With transition-state theory on rev-vdW-DF2//r2SCAN+rVV10, we obtain for the reaction [C5H4N]* + Ru(tmm)(CO)3 → [C5H4N]Ru(tmm)(CO)2* + CO (Ru(tmm)(CO)3 = tricarbonyl(trimethylenemethane)ruthenium) at a full inhibitor layer of pyridine (bound by pyridine → C5H4N* + ½ H2; 4.7 per nm²), less one molecule per cell, on bare W(110) (1.48 nm² cell, gas at 10 Pa) (remark: not checked against measurements; a structure isn't fully relaxed; an upper limit; from a constrained structure, not a true saddle; the final products' energy is unknown; the true top may be higher; with estimated vibrations) a log₁₀ of the net reaction rate per surface site (s⁻¹) at 150 °C, side reactions ignored of -9.7, a log₁₀ of the net reaction rate per surface site (s⁻¹) at 250 °C, side reactions ignored of -8.5 and a log₁₀ of the net reaction rate per surface site (s⁻¹) at 350 °C, side reactions ignored of -7.6.
With transition-state theory on r2SCAN+rVV10, we obtain for the reaction [C5H7O2]* + Ru(EtCp)2 → EtCp* + [C5H7O2]Ru(EtCp)* (Ru(EtCp)2 = bis(ethylcyclopentadienyl)ruthenium) at a full inhibitor layer of acetylacetone (enol) (bound by Hacac + OH* → C5H7O2* + H2O; 3.3 per nm²) on amorphous HfO2 with 6.7 OH/nm² (cell footprint 1.19 nm², gas pressure set to 10 Pa) (remark: not checked against measurements; crowded by its periodic images; from a constrained structure, not a true saddle; one patch of a glass that a learned potential made; the final products' energy is unknown; with estimated vibrations) a log₁₀ of the net reaction rate per surface site (s⁻¹) at 150 °C, side reactions ignored of -47.6, a log₁₀ of the net reaction rate per surface site (s⁻¹) at 250 °C, side reactions ignored of -38.8 and a log₁₀ of the net reaction rate per surface site (s⁻¹) at 350 °C, side reactions ignored of -32.9.